First-principles data

Crystal, Space group, System, Method, Remark, Result
trigonal CoNiIr intermetallic, P3m1, -, SevenNet-0 (machine-learned potential), -, bulk modulus 267 GPa
Ir7Sn, Fm-3m, -, r2SCAN, -, bulk modulus 331 GPa
PbTaNO2, Imma, -, SevenNet-0 (machine-learned potential), without LO-TO splitting, highest zone-center phonon 896 cm-1
WMoO6, R3m, -, vdW-DF-C09, doubtful: it includes the strain energy of another functional's geometry, formation energy -2.2 eV/atom
Sr2Ni6Sn, C2/m, -0.5% uniaxial strain along [100], PBEsol, -, volume 16 Å³/atom
NaTlBr2Cl2, Cm, -, LDA, -, calculated band gap 1.6 eV
1T'-tantalum ditelluride, -, pressurized to 6 GPa, r²SCAN+D3(BJ), -, density of states within about 0.2 eV of the Fermi level 0.327 states/eV per atom
rhombohedral B₅PAs₃Sb, R3m, -, PBEsol, -, hole mass (harmonic mean over directions) 0.291 m_e; shear modulus (Hill average) 119.1 GPa; Young's modulus (Hill average) 276.4 GPa; elastic constant C11 303.9 GPa; elastic constant C12 55.89 GPa
triclinic C₆H₈Al₂O₄, P1̄, -, rVV10, -, shear modulus (Hill average) 9.94 GPa; Young's modulus (Hill average) 26.20 GPa; Poisson's ratio (Hill average) 0.317
monoclinic Ga₂Al₄P₃As₃, Pm, "(001) plane strained biaxially by -1.5%, remaining dimensions unchanged", HSE06@PBE, -, calculated smallest direct gap 1.950 eV
monoclinic Ga₃BAs₄, Cm, -, SevenNet-l3i5+D3(BJ) (machine-learned potential), -, shear modulus (Hill average) 28.25 GPa; Young's modulus (Hill average) 72.36 GPa; Poisson's ratio (Hill average) 0.281; Vickers hardness (empirical estimate) 4.266 GPa; longitudinal speed of sound in a polycrystal 4.127 km/s; transverse speed of sound in a polycrystal 2.280 km/s
tetragonal strontium peroxide (SrO₂), I4/mmm, pressurized to 9 GPa, DD-RSH-CAM, -, calculated band gap 6.5 eV